First-principles data

| compound | system | functional | remark | Ru-C distance in the transition state (breaking bond) [Å] | magnitude of the transition state's imaginary frequency (rigid slab) [cm-1] | net Bader charge on the adsorbate in the transition state [e] | zero-point correction to the forward barrier [eV] |
|---|---|---|---|---|---|---|---|
| reaction Ru(cod)(CO)* → Ru(CO)* + cod* on Ru(0001) | cod: 1,5-cyclooctadiene | rev-vdW-DF2 | the barrier may be too low, as DFT didn't follow the whole path; DFT didn't follow the whole path | 2.93 | 44 | -0.52 | -0.16 |